Calculated properties

InGaZnO4 (R3m) with Ta on 11.1% of the Ga sites (1.4×10²¹ cm⁻³), crystal with Ga and Zn in separate layers, periodic array of neutral dopants, at the undoped r2SCAN lattice, no spin-orbit coupling by TASK on r2SCAN geometries (remark: not checked against measurements) => ΔE_V on doping (host-core aligned) -0.119 eV, unfolded weight at the valence band edge E_v 92 %, projection of the VBM state onto Ta 0.2 %, E_C(doped) − E_C(undoped) with the host cores aligned -0.096 eV, CBM spectral weight 98 %, Ta-projected weight of the conduction-band edge 1.2 %
Mg-doped InAs (F-43m, 5.6×10²⁰ cm⁻³, 3.12% of In sites substituted), periodic dopant array, charge state q = 0, cell fixed to the undoped r2SCAN+rVV10 lattice, no SOC by LAK on r2SCAN geometries (remark: not checked against measurements) => ΔE_V on doping (host-core aligned) 0.031 eV, unfolded weight at the valence band edge E_v 99 %, projection of the VBM state onto Mg 0.2 %, E_C(doped) − E_C(undoped) with the host cores aligned 0.093 eV, CBM spectral weight 98 %, Mg-projected weight of the conduction-band edge 0.4 %
Pb-doped SiGe (F-43m, 7.3×10²⁰ cm⁻³, 3.12% of Si sites substituted), non-SOC calculation, ordered alloy host at its undoped r2SCAN lattice constants, periodic neutral impurity array by TASK on r2SCAN geometries (remark: not checked against measurements) => ΔE_V on doping (host-core aligned) 0.063 eV, unfolded weight at the valence band edge E_v 96 %, projection of the VBM state onto Pb 3.8 %, E_C(doped) − E_C(undoped) with the host cores aligned -0.015 eV, CBM spectral weight 88 %, Pb-projected weight of the conduction-band edge 2.0 %
monoclinic β-Ga2O3 (C2/m) with 4.17% of the Ga atoms replaced by Hf (1.6×10²¹ cm⁻³), ordered array of neutral impurities, 6 nearest-neighbor O, pure host's r2SCAN lattice, local symmetry C_s, spin-orbit coupling neglected by HSE06 on r2SCAN geometries (remark: not checked against measurements) => ΔE_V on doping (host-core aligned) -0.065 eV, unfolded weight at the valence band edge E_v 94 %, projection of the VBM state onto Hf 0.0 %, E_C(doped) − E_C(undoped) with the host cores aligned -0.108 eV, CBM spectral weight 98 %, Hf-projected weight of the conduction-band edge 1.0 %